## monoclinic HfO2 (P21/c), In on Hf's site next to Y on Hf's site, charge -1, spin 1/2, about C1 symmetry, nucleus: Hf with 7 O at 2.03 to 2.24 Å, 2.13 Å from the atom with the most spin
DFT-HSE06 results
remark: this charge is never the stable one; the isotropic part lacks core polarization
isotropic component of the ¹⁷⁷Hf hyperfine tensor: -16.8 MHz
¹⁷⁷Hf dipolar HFC A_dip (A∥ = A_iso + 2A_dip): 0.25 MHz

## ordered Hf0.5Zr0.5O2 (Pc), complex of O-site C and Hf-site Ga, polar orthorhombic phase, Hf and Zr in alternate (001) planes, charge 0, spin 1/2, on the O site with 2 Hf and 1 Zr at a mean 2.11 Å, about C1 symmetry, nucleus: Hf with 7 O at 2.09 to 2.29 Å, 3.06 Å from the atom with the most spin
PBEsol on HSE06 geometries results
remark: this charge is never the stable one; the isotropic part lacks core polarization
isotropic component of the ¹⁷⁷Hf hyperfine tensor: 26.5 MHz
¹⁷⁷Hf dipolar HFC A_dip (A∥ = A_iso + 2A_dip): 1.42 MHz

## zircon-type HfSiO4, complex of Si-site B and O-site N, charge -1, spin 1/2, about Cs symmetry, nucleus: Hf with 7 O at 2.11 to 2.36 Å and 1 N at 2.24 Å, 2.24 Å from the atom with the most spin
DFT-HSE06 results
remark: the isotropic part lacks core polarization
isotropic component of the ¹⁷⁷Hf hyperfine tensor: -20.6 MHz
¹⁷⁷Hf dipolar HFC A_dip (A∥ = A_iso + 2A_dip): -0.55 MHz